First-principles data

Compound  Case  Functional  Remark  Result
In-Zn-O in the amorphous phase (In:Zn at. ratio 1:2)  O atom (bonded to 2 In and 1 Zn; 3.71 Å from the defect) at an O vacancy holding one H (charge +1; as H on metal; the missing O was bonded to 3 In and 1 Zn; nearest metals Zn at 2.1 Å, In at 2.1 Å, In at 2.6 Å, In at 3.1 Å and In at 3.2 Å)  DFT (r2SCAN)  such values missed their lab check; a learned potential made the glass  electric quadrupole coupling constant C_Q of the O-17 nucleus 4.21 MHz; η (EFG) 0.37
amorphous InGaZnO4 of low density (4.75 g/cm³)  O atom (bonded to 1 In, 1 Ga and 1 Zn; 2.97 Å from the defect) at an O vacancy (charge +2; the missing O was bonded to 1 In and 1 Ga; nearest metals In at 2.4 Å, Ga at 2.5 Å, In at 3.0 Å, Ga at 3.3 Å and Zn at 3.3 Å)  LAK on r2SCAN geometries  such values missed their lab check; a learned potential made the glass; includes a lasting rearrangement of the glass; the sign means little, as η is near 1  electric quadrupole coupling constant C_Q of the O-17 nucleus 3.92 MHz